Calculated properties

We ran rVV10 on the point defect Cl(Se) (site 1 of 2) in S3Se2Sn4Te3 [Pm] (1 out of 4) (remark: doubtful: it includes the strain energy of another functional's geometry) and found that its energy of substitution is -1.06 eV.

When AlGaN4Sc2 [Cm] is calculated with LDA, the cell volume per atom is 9.9 Å3/atom.

When As2Ga2In3P3 [Cm] is calculated with HSE06@PBE, the calculated electronic band gap is 0.90 eV.

When a GeMoSi(010) slab [P2_1/m] (thickness t = 5.1 Å) is calculated with GGA-PBE, the surface energy per unit area is 1.92 J m-2.

When the point defect Si(As) in AlAsInP [P3m1] (1 out of 9) is calculated with r²SCAN, the cell parameter a is 4.079 angstrom, the c-axis length is 6.733 angstrom, the average nearest-neighbor distance at the 4-coordinate dopant site is 2.478 angstrom and the per-atom volume change ΔV/V_0 is 0.008 %.

When the neutral point defect V(O) in a sheet of H2MnO2 (supercell size: 35 atoms) is calculated with r2SCAN+rVV10 (remark: not the ground state), the total magnetic moment per cell is 35 μB and the maximum local spin moment is 4.567 μB.

When Ba2Ca2O8RuTi [Amm2] is calculated with GGA-PBE, the net spin moment is 0.14 μB/atom.

We ran LDA on a layered hexagonal AlN(0001) slab [P6_3/mmc] (thickness t = 18.8 Å) and found that its electron affinity (EA) is 2.25 eV. In experiments on AlN (wurtzite, P63mc), the electron affinity is 1.9 eV (298 K).

We ran LDA on the (10-10) surface of CsCaBr3 [P63/mmc] (6.7 Å film) and found that its calculated electronic band gap is 4.30 eV.

When the point defect Cu(Zn) (site 2 of 3) in Hg3STe5Zn3 [P3m1] (Cu doping level: 11.1%) is calculated with r²SCAN, the cell parameter a is 4.367 angstrom, the c-axis length is 21.84 angstrom, the average nearest-neighbor distance at the 4-coordinate dopant site is 2.591 angstrom and the per-atom volume change ΔV/V_0 is -1.164 %.

We ran GGA-PBE on SrCaO2 [P-6m2] (remark: doubtful: it includes the strain energy of another functional's geometry) and found that its formation energy is -2.68 eV/atom.

When the neutral point defect Se(S) in SSeZn2 [P-4m2] (supercell size: 32 atoms) is calculated with rev-vdW-DF2, the calculated maximum bandgap in the neighbourhood of the Fermi energy is 1.374 eV and the calculated HOMO-LUMO energy gap ΔE_HL is 1.374 eV.

When MoSTe3W [P3m1] is calculated with optB88-vdW, the cell volume per atom is 24.7 Å3/atom.

We ran PET-OMat-S (machine-learned potential) on Ga3Ti [Pm-3m] and found that its formation energy is -0.32 eV/atom.

When Li3Na5O4 [P-43m] is calculated with PBEsol+D3(BJ) (remark: doubtful), the hole effective mass m_h* harmonically averaged over directions is 1.552 m_0.

We ran PBE+D3(BJ) on an ultrathin sheet of MoSSe [P6_3mc] (1L) and found that its average nearest-neighbor distance is 2.447 angstrom, its height difference Δz between the highest and lowest atoms is 3.245 angstrom and its cell parameter a is 3.216 angstrom.

We ran LDA on BGa2Sb3 [Cc] and found that its cell volume per atom is 23.7 Å3/atom.

We ran RPBE on the neutral point defect Ge(Si) (next to 2 Ge, 2 Si and 8 Ti) in GeSi3Ti4 [P2/m] (supercell size: 32 atoms) and found that its density of states N(E) averaged over approximately E_F ± 0.4 eV is 0.644 states/eV per atom.

We ran TPSS on CdInNb6 [Pm-3] and found that its cell volume per atom is 18.6 Å3/atom.

We ran GGA-PBEsol on HfS4Sn [Imma] (remark: doubtful: the result may have an error that comes from the set-up or the analysis) and found that its electron effective mass m* is 0.27 m_0.

When the point defect Ta(Zr) in Si4TiZr [F222] (1 out of 6) is calculated with SCAN, the density of states N(E) averaged over approximately E_F ± 0.4 eV is 0.321 states/eV per atom.

When the neutral point defect V(Si) in LiN3Si2 [Cmc2_1] (supercell size: 36 atoms) is calculated with r²SCAN, the total magnetic moment per cell is 4 μB and the maximum local spin moment is 1.062 μB.

When a Mg2SSe(11-20) slab [P3m1] (thickness t = 6.2 Å) is calculated with GGA-PBE, the average nearest-neighbor distance is 2.452 angstrom, the distance between the top and bottom atomic planes of the slab is 4.568 angstrom and the minimum atomic pair distance r_min is 2.374 angstrom.

We ran revTPSS on the point defect La(Zr) in tetragonal O2Zr (1 out of 8) (remark: doubtful: it includes the strain energy of another functional's geometry) and found that its energy of substitution is 2.90 eV.